Computed values

PBEsol on HSE06 geometries predicts that the Au–Mn complex (Au_Si–Mn_i) in diamond cubic silicon (charge 0, spin 2, about Cs symmetry, nucleus: Si with 3 Si at 2.33 to 2.38 Å, 1 Au at 2.44 Å and 1 Mn at 2.77 Å, 2.77 Å from the atom with the most spin) (remark: sensitive to the k-mesh; the isotropic part lacks core polarization) has a ²⁹Si Fermi contact term of -5.91 MHz and an axial component b of the ²⁹Si hyperfine tensor (A∥ = a + 2b) of -2.76 MHz.
HSE06 predicts that an Au substitutional on Si (AuSi) in 4H-silicon carbide (4H polytype, charge +1, spin 1, on the hexagonal site of Si, about Cs symmetry, nucleus: Si with 4 C at 1.86 to 1.89 Å, 3.78 Å from the atom with the most spin, mean of 2 alike) (remark: the ground state is unsure; the isotropic part lacks core polarization) has a ²⁹Si Fermi contact term of 9.98 MHz and an axial component b of the ²⁹Si hyperfine tensor (A∥ = a + 2b) of -0.17 MHz.
HSE06 predicts that the C–Mg complex (CN–MgSi) in beta-silicon nitride (charge 0, spin 1/2, on the N site with 3 Si at a mean 1.73 Å, about C1 symmetry, nucleus: Si with 4 N at 1.71 to 1.89 Å, 2.68 Å from the atom with the most spin) (remark: the isotropic part lacks core polarization) has a ²⁹Si Fermi contact term of -18.2 MHz and an axial component b of the ²⁹Si hyperfine tensor (A∥ = a + 2b) of -2.08 MHz.
DD-PBE0 on HSE06 geometries predicts that the Hf–S complex (HfSi–SO) in α-quartz silica (P3221) (charge +1, spin 1/2, about C1 symmetry, nucleus: Si with 3 O at 1.60 Å and 1 S at 2.13 Å, 2.13 Å from the atom with the most spin) (remark: the isotropic part lacks core polarization) has a ²⁹Si Fermi contact term of 27.5 MHz and an axial component b of the ²⁹Si hyperfine tensor (A∥ = a + 2b) of 0.60 MHz.
PBEsol on HSE06 geometries predicts that the Ti–vacancy complex (TiHf–VHf) in tetragonal hafnium silicate (HfSiO4) (I41/amd) (charge -1, spin 1/2, about C1 symmetry, nucleus: Si with 4 O at 1.61 to 1.69 Å, 1.69 Å from the atom with the most spin) (remark: this charge is never the stable one; the isotropic part lacks core polarization) has a ²⁹Si Fermi contact term of 27.2 MHz and an axial component b of the ²⁹Si hyperfine tensor (A∥ = a + 2b) of -0.74 MHz.